First-principles data

Task: estimate the vdW-DF-cx result for Ti3MoAl2 (P-3m1, no. 164).
Answer: average volume per atom 15.7 A^3/atom

Q: What does HISS give for Sr6Bi3I2Br (C2/m, no. 12)?
A: The calculated E_gap is 1.60 eV.

Task: estimate the HSE12s result for GaH3 (Immm, no. 71).
Answer: calculated E_gap 0.00 eV

Q: What does GGA-PBEsol give for Hg5S2Te3 (R3m, no. 160)?
A: The ΔHf is -0.13 eV per atom.

Q: What does r2SCAN+D3(BJ)-ATM give for NaAlP2Se3S3 (P1, no. 1)?
A: The electron band mass is 0.45 m₀.

In the lab, V2S3 (monoclinic) shows a density of 4.7 g/cm³.
Task: estimate the r2SCAN meta-GGA result for V2S3 (R-3c, no. 167).
Answer: a-axis length 5.686 angstrom, lattice parameter c 16.66 angstrom, mass per unit volume 4.230 g/cm^3, average nearest-neighbor distance 2.332 angstrom, min. V–1NN distance 2.332 angstrom and maximum first-shell bond length around vanadium 2.381 angstrom

Task: estimate the SevenNet-l3i5 (machine-learned potential) result for InGa2SbN4 (R3m) (remark: without LO-TO splitting).
Answer: ω_max(Γ) 627 cm⁻¹

Task: estimate the mTASK result for RbBeSb (P-6m2, no. 187) (remark: doubtful).
Answer: electron band mass 0.52 m₀

Task: estimate the PET-OMat-S (machine-learned potential) result for ZrTi3N2 (Imma, no. 74) (under 8 GPa) (remark: without LO-TO splitting).
Answer: ω_max(Γ) 639 cm⁻¹

Q: What does GGA-PBEsol give for Ga5P2As2Sb (I-4m2, no. 119)?
A: The transverse acoustic velocity vT in polycrystalline form is 2.937 km/s and the Debye temperature derived from elastic moduli is 342.9 K.

Experiment gives unstrained SiC (phase not stated) a density of 3.22 g/cm³ (298 K). Experiment gives unstrained SiC (α-SiC X, hexagonal, P3m1) a = 3.079, c = 25.184 Å.
Q: What does r2SCAN meta-GGA give for 10H-SiC (P3m1) (+1% biaxial strain in the (10-10) plane)?
A: The lattice parameter c is 25.43 angstrom, the mass per unit volume is 3.168 g/cm^3, the average nearest-neighbor distance is 1.888 angstrom, the min. Si–1NN distance is 1.887 angstrom, the maximum first-shell bond length around silicon is 1.911 angstrom and the relative change in the (10-10) interplanar spacing is -0.297 %.

Task: estimate the r2SCAN meta-GGA result for SrGaAlSe4 (P4/nbm).
Answer: ΔHf -1.35 eV per atom